Calculated properties

HSE run on cristobalite-like boron phosphate finished: calculated minimum direct band gap = 9.76 eV
HSE run on potassium oxalate [Pbam] finished: calculated energy gap = 4.38 eV
r²SCAN run on Ba4ZrW2O12 [R-3m] finished: average volume per atom = 15.0 Å^3/atom
r²SCAN run on HfTa2AlB4 [P63/mmc] finished: bulk modulus K = 229 GPa
r²SCAN run on V15AlB16 [Pmm2] finished: elastic shear modulus = 237 GPa, E = 554 GPa
r²SCAN run on Nb2WRe5N12 [Amm2] finished: bulk modulus K = 250 GPa
HSE run on Sr12Ge3SiO8 [P42/nmc] finished: calculated minimum direct band gap = 1.51 eV, calculated electronic band gap Eg with SOC included = 1.47 eV
r²SCAN run on K2BaGeTe4 [P-421c] finished: theoretical density = 4.43 g cm⁻³, decomposition energy (negative if stable) = 23 meV atom⁻¹, cohesive energy per atom = 3.17 eV/atom